Computed values

r2SCAN gives CaCu5-type Ni5Th (remark: not an altermagnet) a spin polarisation of the current along its most favourable direction of 0.00 %, a largest altermagnetic band splitting of 0.00 eV and an average altermagnetic spin splitting of 0.000 eV.

PBEsol predicts that trigonal VTaC (P3m1, #156) has a mean atomic volume of 12.2 Å³ per atom.